ScHf₂Zr₄Ti in P4/mmm, substitutional lead on the titanium site (PbTi), 1 in 4 by HSE06 -> DOS near E_F (about ±0.4 eV) 1.038 states/eV per atom
Y2IrNi in Amm2 by r2SCAN+rVV10 -> DOS near E_F (about ±0.2 eV) 0.603 states/eV per atom, average Fermi velocity 4.059 10⁵ m/s
CaAl₂O₄ in P2₁/m by r2SCAN+rVV10 -> calculated max. energy gap near E_F 5.650 eV, calculated occupied-unoccupied gap 5.650 eV
Pb₄SnS₅ in I4/m by PET-OMat-S (machine-learned potential) -> C44 15.50 GPa, polycrystalline Poisson's ratio ν (Hill average) 0.283, longitudinal sound speed in the polycrystalline material 3.556 km s⁻¹, v_t (polycrystal) 1.956 km s⁻¹, Debye characteristic temperature from elastic data 217.3 K
Ti₄MnIr in P4/mmm by PBEsol (remark: without LO-TO splitting) -> highest optical phonon frequency at Γ 321 1/cm
YLu₃Sc₄In₂N₁₀ in C2 by PBEsol -> volume per atom 12.4 Å³ per atom
ReSTe in P1̄, 2D sheet, 2 layers by r2SCAN+D3(BJ) -> ionization energy 5.17 eV
Fe₄NiAl₅ in P4/mmm, (110) surface, 4.0 Å film by PBEsol+DMFT -> calculated VBM–CBM gap 0.00 eV
YSc₄ in I4/mmm, (110) surface, 4.7 Å film by r2SCAN+SOC -> workfunction 2.70 eV
Ti₃GaC in P4/mbm by PBEsol -> lowest Γ-point phonon frequency excluding acoustic modes (imaginary reported as negative) 96.87 1/cm
La₂Sc in Immm by MS0 -> DOS near E_F (about ±0.4 eV) 1.451 states/eV per atom
W₇Mo in Im3̄m, neutral vacant tungsten site (VW) (next to 2 Mo and 6 W), 32-atom cell, Mo-rich by optB88-vdW (remark: doubtful: it includes the strain energy of another functional's geometry) -> formation energy E_f 3.05 eV
La₃Pt₂Si₄ in C2/m, neutral vacant platinum site (VPt), 27-atom cell, from the pure elements by r2SCAN -> formation energy E_f 3.09 eV
La₂PdCuGe₂ in P6̄m2 by PBEsol -> ΔH_f -0.80 eV atom⁻¹
Cu₂O₃ in Fdd2, (110) surface, 3.7 Å film by HSE06 -> calculated VBM–CBM gap 1.32 eV
W₃SeS in Cmcm by r2SCAN+rVV10 -> DOS near E_F (about ±0.4 eV) 0.689 states/eV per atom
zinc-blende LiCl, substitutional zinc on the lithium site (ZnLi), 1 in 27 by r2SCAN -> substitutional energy 4.02 eV
Hf₅Co₂Pt in Fmmm, substitutional copper on the cobalt site (CuCo), 1 in 8 by PBEsol -> substitutional energy 0.67 eV
ZrTe2 in R-3m, sheet, 1 layer by rVV10 -> cleavage energy 0.38 J/m^2
Sc₃CoAl₃Sn₂ in P31m, neutral carbon at an interstitial site (Cᵢ), 27-atom cell, from the pure elements by PET-OMat-S (machine-learned potential) -> formation energy E_f 0.70 eV
V₁₈Cu₂NiP₃ in P3 by r2SCAN -> ρ 6.638 g cm⁻³, average nearest-neighbor distance 2.360 Å, lattice parameter a 6.567 Å, c-axis lattice parameter 8.007 Å, Ni–neighbour distance averaged over the 12 closest atoms 2.632 Å, Cu–neighbour distance averaged over the 12 closest atoms 2.614 Å
V₃B₂ in P4/mbm by PET-MAD-S 1.6 (machine-learned potential) -> ΔH_f -0.78 eV atom⁻¹ [measured: formation enthalpy = -303.76 kJ/mol, or -0.62965 eV/atom (298 K)]
wolframite-type GaNbO₄, (001) surface, 12.4 Å film by PBEsol -> ionization energy 6.88 eV
Ga₂SiS in I4̄2d by PET-OMat-S (machine-learned potential) -> bulk modulus 60 GPa